With HSE06 ΔSCF on r2SCAN+rVV10 geometries, we obtain for a surface Mg atom (bonded to 5 O, and to O of the adsorbate; level with the adsorbate-free surface's top heavy atom; one of 2 alike) beside intact adsorbed H2O2 on clean MgO(100) (adsorbed at an areal density of 0.71/nm²) (remark: its calibration, in a metal, may not carry over) a core-level Mg 2p3/2 binding energy (from the vacuum level of the adsorbate-free surface, calibrated to one measured line) of 54.04 eV.